Simulation summary

## VWB2 (space group Amm2), at 10 GPa
r2SCAN results
electronic DOS in a window of about ±0.2 eV centered on the Fermi energy: 0.405 states/eV per atom
average v$_F$: 5.123 10⁵ m/s

## AgZr2Au3 (space group P4/mmm)
PBEsol results
electronic DOS in a window of about ±0.2 eV centered on the Fermi energy: 0.869 states/eV per atom
Drude ħω_p (rms average over x, y and z): 5.138 eV
ω$_p$ (basal plane): 5.396 eV
ρ$_{0λ}$ averaged over transport directions: 9.423 10⁻¹⁶ Ω m²
basal-plane ρλ: 8.208 10⁻¹⁶ Ω m²
(ρλ)_c: 13.38 10⁻¹⁶ Ω m²

## rhombohedral VRuCoSi$_3$ (space group R3m), -2% equibiaxial strain in (0001)
HISS results
electronic DOS in a window of about ±0.2 eV centered on the Fermi energy: 0.318 states/eV per atom
strain energy per atom: 12.33 meV/atom
half-trace of the in-plane stress tensor (compression negative): -7.373 GPa

## orthorhombic TaPt$_2$ (space group Cmcm)
r2SCAN+SOC results
electronic DOS in a window of about ±0.2 eV centered on the Fermi energy: 0.347 states/eV per atom

## monoclinic Cu$_2$Te$_2$S (space group C2/m), +3% (001) biaxial strain, out-of-plane dimension fixed
vdW-DF-cx results
electronic DOS in a window of about ±0.2 eV centered on the Fermi energy: 0.497 states/eV per atom
strain energy per atom: 16.35 meV/atom
half-trace of the in-plane stress tensor (compression negative): 3.615 GPa

## monoclinic MoP$_2$ (space group C2/m), pressurized to 12 GPa
AM05 results
electronic DOS in a window of about ±0.2 eV centered on the Fermi energy: 0.183 states/eV per atom

## orthorhombic Au$_6$CdAg (space group Cmmm)
HSE06 results
electronic DOS in a window of about ±0.2 eV centered on the Fermi energy: 0.236 states/eV per atom

## orthorhombic SrAg$_2$GaGe (space group Imm2)
r2SCAN results
electronic DOS in a window of about ±0.2 eV centered on the Fermi energy: 0.355 states/eV per atom

## YMgAl (space group P-62m)
PBEsol results
electronic DOS in a window of about ±0.2 eV centered on the Fermi energy: 0.610 states/eV per atom

## tetragonal Sr$_4$Zn (space group I4/mmm)
AM05 results
electronic DOS in a window of about ±0.2 eV centered on the Fermi energy: 0.744 states/eV per atom

## tetragonal SrRhGe$_3$ (space group I4mm), pressurized to 5 GPa
r2SCAN+SOC results
electronic DOS in a window of about ±0.2 eV centered on the Fermi energy: 0.325 states/eV per atom

## tetragonal MgYScPt$_2$ (space group I$\bar{4}$m2), +1.5% equibiaxial strain in (001)
HSE06 results
electronic DOS in a window of about ±0.2 eV centered on the Fermi energy: 0.520 states/eV per atom
strain energy per atom: 3.641 meV/atom
half-trace of the in-plane stress tensor (compression negative): 1.914 GPa